Calculated properties

hafnon (HfO4Si), Ru_Hf defect; HSE; highest stable charge state 2 e; lowest stable defect charge state -4 e
aqueous conversion of [Zn(C2H4NO2)2(H2O)2] (octahedral, singlet, ligand bound by 2 amine N and 2 carboxyl O) to [Zn(C2H4NO2)2(H2O)] (trigonal bipyramidal, singlet, ligand bound by 2 amine N and 2 carboxyl O), balanced by liquid water; ligand, in any protonation state: glycinate; r²SCAN-D4/SMD//B3LYP-D4 with no outer waters (remark: not checked against measurements); standard Gibbs energy change (ΔG°, 25 °C) -0.7 kJ/mol
otherwise H-terminated Ge0.875Sn0.125(001)-(2×1), coherently strained to Ge (−1.9% strain), reaction Ge2H6(g) → GeH3* + GeH3* (dissociative adsorption) at the two atoms of one dimer (bare Ge and bare Ge), 2.56 nm² cell; r²SCAN+rVV10 (remark: one random arrangement of the alloy); newly formed Ge–Ge bond length in the product (shorter of two) 2.42 Å; maximum length of the two newly formed Ge-Ge bonds in the product state 2.42 Å
the gas-phase reaction MoOF4 + cyclo[NHSiH2NHSiH2] → MoO(cyclo[NSiH2NHSiH2])F3 + HF, second reactant: a molecular model of a silazane ring of two Si; surface modeled: silicon nitride; CCSD(T)//ωB97X-D3(BJ) (ωB97X-V for some structures) (remark: not checked against measurements; the saddle lies below the separated products; a structure keeps a stray imaginary mode; its basis overbinds saddles with such heavy atoms, so the barrier is probably too low); ΔH‡ (298 K, singlet path, vs. separated reactants) 4.0 kJ/mol
amorphous mixed oxide of indium, gallium and zinc in the atomic proportions 2:3:1, O atom (bonded to 2 In and 2 Ga; 3.76 Å from the defect) at an O vacancy holding one H (charge +1; as H on metal; the missing O was bonded to 2 In and 1 Ga; nearest metals Ga at 1.7 Å, In at 2.1 Å, In at 3.3 Å, In at 3.5 Å and Ga at 3.6 Å); LAK on r²SCAN geometries (remark: such values missed their lab check; a learned potential made the glass; the sign means little, as η is near 1); ¹⁷O QCC (C_Q) -2.19 MHz
gas-phase reaction Hf(CH3O)(MeCp)2(CH3) + HOSiH2OSiH2OH → Hf(OSiH2OSiH2OH)(MeCp)2(CH3) + CH3OH, second reactant: a molecular model of a pair of neighbouring silanols; surface modeled: silica; transition-state theory with Eckart tunneling on ωB97M-V//ωB97X-D3(BJ) (remark: not checked against measurements; a proton relay through the neighboring OH wasn't searched, and can be far lower; overstated, as the saddle lies below the reactants); log10 of the ratio of reaction rate to collision rate at 100 °C in the high-pressure limit -5.7; log10 of the ratio of reaction rate to collision rate at 200 °C in the high-pressure limit -6.4; log10 of the ratio of reaction rate to collision rate at 300 °C in the high-pressure limit -6.8; log10 of the ratio of reaction rate to collision rate at 400 °C in the high-pressure limit -7.1
InP in F-43m, decohesion at a (110) layer of interstitial hydrogen atoms, 4.05 H per nm² or 1 per primitive cell of the plane, neutral cell, cut between atomic planes 2.09 Å apart, with In and P outermost on both sides, with H on the relaxed surface after cleaving; r²SCAN (remark: may be a surface state); vacuum-referenced binding energy of the highest occupied state of the H-bearing face 4.38 eV
gas-phase dissociation EtCOMe → CH3C(O)CH2 + CH3, parent molecule: 2-butanone; r²SCAN-D4//ωB97X-D3(BJ) (remark: not checked against measurements); 0 K bond dissociation energy 3.20 eV
gas-phase ion-pair formation e⁻ + AlF3(py) → AlF3⁻ + pyridine⁺ + e⁻, py: pyridine; ωB97M-V//ωB97X-D3(BJ) (remark: not checked against measurements); thermochemical threshold at 0 K 10.12 eV
Co(SiCl3)(CO)4⁺ → Co(SiCl3)(CO)3⁺ + CO (gas phase); ωB97M-V//ωB97X-D3(BJ) (remark: not checked against measurements; far from the other functionals; the double hybrid and the other functionals disagree); ΔE of dissociation at 0 K 0.76 eV
tetragonal (P42/nmc) Hf0.5Zr0.5O2 with Mg on 3.12% of the cation sites and compensating vacancies on 1.56% of the O sites, clamped to the polar phase's (111) plane at +1% biaxial strain, in its own lowest orientation, one quasi-random Zr16Hf15MgO63 cell; LDA (remark: not checked against measurements; the tetragonal cell is distorted, and is tetragonal only on average); ⟨ε_∞⟩ 5.28
isolated system of one neutral nitrogen atom and one neutral hafnium atom, lowest electronic state found, head-on collision, by centre-of-mass energy; scalar-relativistic Hartree-Fock (remark: not checked against measurements); minimum internuclear distance at a collision energy of 300 eV 0.657 Å; minimum internuclear distance at a collision energy of 1000 eV 0.4557 Å; minimum internuclear distance at a collision energy of 3000 eV 0.3067 Å
O interstitial in amorphous In-Ga-O (In:Ga = 2:1), at a site where it rests at charge 0 as a peroxide ion, with O bonded to In at 2.12 Å, In at 2.19 Å, and O bonded to In at 2.22 Å, In at 2.25 Å, In at 2.35 Å; r²SCAN (remark: a learned potential made the glass; not checked against measurements, and a related check on crystals missed; one site in one model); transition level (0/−2) above E_v 0.90 eV
the aqueous oxidation of the Si-H bond of Si(OH)-H on an edge of a ten-atom cage cut from silicon and capped with H, as on a (100) face (a cluster model of silicon) by peracetic acid, 3 further explicit waters, etchant at 1 mol/L, an alternative to the lowest path found, one-step oxidation; r²SCAN-D4/SMD//B3LYP-D4 (remark: this method missed its lab check); activation free energy at 25 °C (largest rise from the reactants or any earlier minimum) 61.6 kJ/mol
monoclinic ZrO2 in P21/c, Cl on O's site next to interstitial F, charge 0, on the O site with 3 Zr at 2.05 to 2.16 Å; r²SCAN; O Bader charge (one atom, 3.8 Å from the defect center) -1.35 e; O Bader charge (one atom, 3.9 Å from the defect center) -1.29 e; Zr Bader charge (one atom, 4.1 Å from the defect center) 2.66 e; average net Bader charge of 2 oxygen atoms at a distance of 4.3 Å from the defect centre -1.35 e; Zr Bader charge (one atom, 4.7 Å from the defect center) 2.67 e
Lu adatom on the CrB-type LuSi(001) surface with mixed Lu/Si termination, ideal cut; RPBE (remark: the same calculation in r2SCAN missed its lab check on pure metals' adatoms; this ideal face wouldn't be stable in equilibrium); migration barrier along [100] 1.42 eV; Q_∥ (E_f + E_m) for diffusion parallel to [100], stoichiometric crystal at 300 °C 2.87 eV; energy barrier to migration at right angles to [100] 1.42 eV; ΔE_f + ΔE_m for diffusive transport perpendicular to [100], stoichiometric crystal at 300 °C 2.87 eV
amorphous Al2O3 on SnO(001), model's 61 O atoms bonded to three Al in the amorphous Al2O3 in a stack; PBEsol on HSE06+D3(BJ) geometries (remark: atoms' shifts narrowly missed their lab check; one small model of the interface; includes this model's interface dipole); ⟨ΔE_B⟩ of O 1s (initial state, zero at the mean line inside the SnO) -0.50 eV; initial-state O 1s XPS shift (minimum, referenced to the average peak position inside the SnO) -1.45 eV; highest initial-state O 1s core-level shift with respect to the mean in the SnO interior 0.40 eV
HNMe2 adsorbed on α-quartz SiO2(0001) with 9.7 geminal silanols per nm², coverage 0.70 per nm², intact; RPA@PBEsol//r²SCAN+rVV10 (remark: the same calculation in CCSD(T)-corrected RPA+rSE missed its lab check); ΔE_ads (negative means binding) -0.60 eV
Ru(0001) with one fcc-bound H atom per top-layer Ru atom, N atom (bonded to 2 C and Zr; one of 3 alike) of intact adsorbed Zr(NMe2)4, coverage 0.99 per nm²; r²SCAN ΔSCF on r²SCAN+rVV10 geometries (remark: not checked against measurements; partly dissociated, with a bond stretched by over 18%; a bond of the surface opens; the hole is probably overscreened in this small cell; a charge-transfer final state, so the main line may lie higher); N 1s core-level shift with respect to N bound to 2 C and Zr in gaseous TDMAZ after adding the adsorbate-free surface's work function -0.31 eV; final-state (screening) part of the N 1s shift (relative to N bonded to 2 C and Zr in gaseous Zr(NMe2)4, after adding the adsorbate-free surface's work function) -1.63 eV
Ga(acac)3 on α-Al2O3(0001) bearing 15.3 nm⁻² bridging OH, coverage 0.73 per nm², intact; rev-vdW-DF2//r²SCAN+rVV10 (remark: not checked against measurements); ΔE_ads (negative means binding) -0.89 eV
reaction SiH2(OSiH3)(g) → SiH2(g) + SiH3O(g); r²SCAN-D4//ωB97X-D3(BJ) (remark: not checked against measurements); 0 K bond dissociation energy 4.61 eV
amorphous In-Ga-Zn oxide (In:Ga:Zn = 1:1:4), In atom (neighbours O at 2.03, 2.06, 2.10 and 2.13 Å; nearest metal Zn at 3.08 Å; 2.5 Å from the defect) at an O vacancy (charge +1; the missing O was bonded to 1 In, 1 Ga and 2 Zn; nearest metals Ga at 1.8 Å, Zn at 2.0 Å, In at 2.5 Å, Zn at 2.6 Å and Ga at 3.2 Å); HSE06 on r²SCAN geometries (remark: not checked against measurements; a learned potential made the glass; this method's Ga and In couplings were 30 to 70% too small in two measured radicals; the isotropic part lacks core polarization; this form is never the stable one in HSE06); A_iso(¹¹⁵In) 57.7 MHz; principal ¹¹⁵In hyperfine coupling constant of least magnitude 53.1 MHz; principal value of A(¹¹⁵In) with the second-largest magnitude 53.7 MHz; largest-magnitude eigenvalue of the In-115 hyperfine matrix 66.3 MHz
(100) surface of HfF4 with one extra HfF4 unit, ligand transfer F* + SiCl2(CH3)2 → Cl* + SiFCl(CH3)2, which hands Cl to the added Hf atom (originally bonded to 6 F), 1.52 nm² cell; ωB97M-V//r²SCAN+rVV10 (remark: not checked against measurements); initial-state adsorption energy E_ads (negative values indicate binding) -0.69 eV; reaction energy from the separated reactants to the separated products -0.21 eV; reaction energy before product desorption, relative to the separated reactants -1.04 eV; energy of the desorbed gaseous product relative to its adsorbed state 0.83 eV
amorphous mixed oxide of indium, gallium and zinc in the atomic proportions 1:3:2, O atom (bonded to 1 In and 3 Zn; 3.33 Å from the defect) at an O vacancy (charge +2; the missing O was bonded to 2 In, 1 Ga and 1 Zn; nearest metals Ga at 2.1 Å, In at 2.3 Å, Zn at 2.5 Å, In at 2.7 Å and Ga at 3.6 Å); r²SCAN (remark: not checked against measurements; a learned potential made the glass; includes a lasting rearrangement of the glass; without the cell's charged background, about 0.2 eV higher per unit of positive charge; with the core hole its sign may differ); O 1s binding energy shift in the initial-state approximation, relative to the O mean in the pristine film 0.10 eV; defect-induced initial-state shift in the O 1s binding energy of the same atom 0.59 eV
CH3CH2CH2CH3* dissociation to CH3CH2CH2CH2* + H* on the NiSi(111) surface exposing both Ni and Si; r²SCAN+rVV10//rev-vdW-DF2 (remark: not checked against measurements); reaction energy with each species adsorbed separately -1.09 eV
the reaction HCN* → CN* + H* on Si-terminated NbSi2(10-12); optB88-vdW//rev-vdW-DF2 (remark: not checked against measurements); reaction energy with each species adsorbed separately 0.40 eV
cubic O3Y2 in Ia-3, Sr_Y defect, on the 8a site with 6 O neighbours at a mean 2.28 Å; HSE (remark: a lower state may be missing; the host's gap may be too narrow; not checked against measurements); acceptor ionization energy (0/−1) 0.65 eV; acceptor level (0/−1) below E_c 5.00 eV
a-HfO2/a-InGaZnO4 interface with a nearby oxygen vacancy, 0.1 Å into the amorphous InGaZnO4 from interface 2, at a site bonded to 2 Hf + 1 In + 1 Zn; HSE (remark: one site in one model); net magnetic moment (spin only) in charge state +2 0.00 Bohr magnetons; shortest Zn-In distance across the vacancy in charge state +2 3.03 Å
CH3NHC(a) → CH3NC(a) + H(a) on the Cu(111) facet; rev-vdW-DF2 (remark: this method missed its lab check); intrinsic activation energy of the surface step, from the adsorbed reactant 1.43 eV
TiSi(210) surface step from TiBr4* + H* to TiBr3* + HBr* (reaction on the Si-terminated slab, bulk cell b < c < a); optB88-vdW//rev-vdW-DF2 (remark: the same calculation in rev-vdW-DF2 missed its lab check; the barrier may be too low, as DFT didn't follow the whole path); E_TS − E_IS, with the reactants adsorbed separately as the initial state 1.73 eV
GaInO4Zn in P2/m, Mn_Ga defect, Ga and Zn ordered in rows, charge 0, spin 2, about Cs symmetry, nucleus: In with 6 O at 2.15 to 2.27 Å, 3.66 Å from the atom with the most spin; r²SCAN on HSE06 geometries (remark: the isotropic part lacks core polarization); isotropic part of the ¹¹⁵In hyperfine interaction 10.9 MHz; ¹¹⁵In dipolar hyperfine coupling T (A∥ = A_iso + 2T) 0.73 MHz
orthorhombic BW, r2SCAN structure, axes c < a < b; LAK + Boltzmann transport with a constant relaxation time (remark: the same calculation in r2SCAN missed its lab check on Hall coefficients for a constant mean free path); ordinary Hall coefficient for B ∥ a and ω_cτ ≪ 1 at 295 K (R_H < 0 for electrons) -0.832 ×10⁻¹⁰ m³/C; ordinary Hall coefficient for B ∥ b and ω_cτ ≪ 1 at 295 K (R_H < 0 for electrons) -0.861 ×10⁻¹⁰ m³/C; 295 K low-field ordinary Hall coefficient (B along c, electrons negative, holes positive) -2.04 ×10⁻¹⁰ m³/C; orientationally averaged weak-field ordinary Hall coefficient at 295 K -1.25 ×10⁻¹⁰ m³/C